Simulation summary

Within r2SCAN meta-GGA, AuPdIr2RhZr [C2/m] is found to have a calculated band gap of 0.0 eV.
LiAlGeSiN4 [Pc] was studied in G0W0 with spin-orbit coupling, where its calculated band gap equals 5.9 eV.
As measured, CdTe (F-43m) has a band gap of 1.45 eV (cubic). Within HSE06 hybrid DFT, CdTe is found to have a calculated band gap of 1.5 eV.
Within r2SCAN meta-GGA, Sn4Pt4K3 [I-43m] is found to have a calculated band gap of 0.0 eV.
Within r2SCAN+rVV10, Sn3Se4S [C2/m] (spin-restricted) is found to have a calculated band gap of 0.0 eV.
half-Heusler HfCoSb [F-43m] was studied in HSE06 hybrid DFT, where its calculated band gap equals 1.5 eV.
Within r2SCAN meta-GGA, Th16Ni15LiN32 [I4/m] is found to have a calculated band gap of 0.0 eV.
VCu3Te3Se [R3m] was studied in HSE06 hybrid DFT, where its calculated band gap equals 1.1 eV.